compound & symmetry & method & compression modulus [GPa] \\
\hline
Y3Ga11 & #71 & DFT-r2SCAN & 76 \\
AgPF6 & #225 & DFT-r2SCAN & 31 \\
Ti2MnGe2 & #127 & DFT-r2SCAN & 122 \\
Y5Ge2Sb & I4/mcm & DFT-r2SCAN & 65 \\
HfTiCu & #123 & DFT-r2SCAN & 129 \\
ScAu8Zn4 & #139 & DFT-r2SCAN & 103 \\
Cu2Se3O6 & #2 & r2SCAN+rVV10 & 27 \\
Y2MgS4 & #36 & DFT-r2SCAN & 75 \\
SnGeF6 & #225 & DFT-r2SCAN & 58 \\
C14H18Cl4MoN2 & C2/m & r2SCAN+rVV10 & 14 \\
NiPtF6 & #163 & r2SCAN+U & 65 \\
Ni6SiAs & #123 & DFT-r2SCAN & 221 \\